Q: What does r2SCAN give for K4Au7Ge2 (potassium gold germanide) (R-3m, rhombohedral)?
A: The interband imaginary permittivity ε″ at 3 eV is 9.6 and the interband imaginary permittivity ε″ at 5 eV is 3.4.

Q: What does r2SCAN give for the Sr-Mg-Zn compound SrMg9Zn3 (C2/m, monoclinic)?
A: The second-order elastic constant C46 is -0.4 GPa.

Task: estimate the r2SCAN result for Ca2Rh3GaSi4 (calcium rhodium gallium silicide) (P-4m2, tetragonal).
Answer: ρλ along the worst axis 31.8 ×10⁻¹⁶ Ω m²

Task: estimate the r2SCAN result for the Sr-In-Pb compound Sr3In4Pb (Cmcm, orthorhombic).
Answer: mean Bader basin volume V_Bader of Sr 22.5 Å^3, mean Bader basin volume V_Bader of In 33.8 Å^3 and mean Bader basin volume V_Bader of Pb 50.2 Å^3

Q: What does r2SCAN give for Au4In2SnSb (gold indium tin antimonide) (Fmmm, orthorhombic)?
A: The cell volume per atom is 23 Å3/atom.

Q: What does r2SCAN give for La2Pt3AlGe4 (lanthanum platinum aluminum germanide) (P-4m2, tetragonal)?
A: The minimum platinum–germanium bond distance d_min is 2.49 Å, the minimum aluminum–germanium bond distance d_min is 2.61 Å and the minimum lanthanum–germanium bond distance d_min is 3.28 Å.

Task: estimate the r2SCAN result for the Ti-V-Cr compound TiVCr (I4mm, tetragonal).
Answer: C_abs/V of a small sphere in water (400–700 nm) 9.8 μm²/μm³ and C_abs/V of a small sphere in water (700–1350 nm) 4.5 μm²/μm³

Q: What does r2SCAN+rVV10 give for C20H20AsF6O4S12 (P-1, triclinic)?
A: The minimum carbon–hydrogen bond distance d_min is 1.09 Å, the distance between nearest carbon atoms is 1.36 Å, the minimum carbon–oxygen bond distance d_min is 1.40 Å, the minimum carbon–sulfur bond distance d_min is 1.73 Å and the minimum arsenic–fluorine bond distance d_min is 1.74 Å.

Task: estimate the r2SCAN result for Sb-121 Moessbauer spectrometry of Ra2AmSbO6 (R-3m, rhombohedral).
Answer: Sb isomer shift relative to InSb 7.71 mm/s, e²qQ for Sb 0.14 mm/s, principal component of the electric field gradient at the antimony site -0.32 ×10²¹ V/m² and η_Q(Sb) 0.00

Q: What does HSE06 give for Ba3GdScS6 (barium gadolinium scandium sulfide) (R-3c, rhombohedral)?
A: The calculated minimum direct energy gap is 2.94 eV.

Task: estimate the r2SCAN result for the Nb-V-Fe compound NbVFe (Amm2, orthorhombic).
Answer: plasma energy ħω_p 1.49 eV, root-mean-square Fermi velocity 1.44 ×10⁵ m/s, product of resistivity and mean free path 35.0 ×10⁻¹⁶ Ω m², minimum unscreened plasma frequency 1.45 eV, ω_p,max 1.52 eV and ρ × λ (best axis) 32.4 ×10⁻¹⁶ Ω m²

Q: What does r2SCAN give for Ba2Cu6GaSi (barium copper gallium silicide) (R-3m, rhombohedral)?
A: The ε_1 at 633 nm is -5.7 and the Im(ε) at 633 nm is 12.